Calculated properties

According to AM05, FeV2InN in #123 (at the lattice parameters of FeCo2InN) has a net moment of 0.32 μB/atom.

At the OFR2 level, BaSrIrMg in #160 (+2.4% biaxial strain parallel to (0001), zero out-of-plane strain) shows a density of states within about 0.2 eV of the Fermi level of 0.743 states/eV per atom.

At the HSE06 level, Nb3In in #223 (under biaxial strain of +2% in the (001) plane) shows a density of states within about 0.2 eV of the Fermi level of 0.794 states/eV per atom, an energy relative to the unstrained cell of 4.809 meV/atom and a mean in-plane stress, positive in tension of 2.611 GPa.

According to PBEsol, Fe2Si8As3P5 in #1 (ordered, space group P1, 53% unlike pairs) has an energy of formation of -0.28 eV/atom.

At the HSE03 level, Sr2CuMnO3Se in P4/nmm shows a computed band gap of 0.00 eV.

According to HISS, Fe9Al2Ga in #164 has a computed band gap of 0.00 eV.

At the WC level, TaCo2 in C2/m shows a net moment of 0.06 μB/atom.

According to EAM (force field), Mg2Cu in #225 (at the lattice parameters of Mg2Ni) has a shear modulus (Hill average) of 3.08 GPa, a Young's modulus (Hill average) of 9.01 GPa, an elastic constant C11 of 52.01 GPa, an elastic constant C12 of 33.89 GPa, an elastic constant C44 of 1.19 GPa and a Poisson's ratio (Hill average) of 0.462.

According to LDA, In3GaSb4 in #166 has a density of states within about 0.2 eV of the Fermi level of 0.638 states/eV per atom.

According to sX-LDA, Sr2SH2 in #164 ([1-100]–[0001] shear strain: +4.5%) has a computed band gap of 2.21 eV.

At the PBEsol+D3 level, N in P63/mmc (-1% biaxial strain in the (0001) plane) shows a mean electron mass of 1.74 m_e.

According to r2SCAN, La4In3 in #148 has an elastic constant C33 of 77.56 GPa, an elastic constant C44 of 14.94 GPa, a Poisson's ratio (Hill average) of 0.318, a longitudinal speed of sound in a polycrystal of 3.168 km/s, a transverse speed of sound in a polycrystal of 1.638 km/s and an elastic Debye temperature of 173.0 K.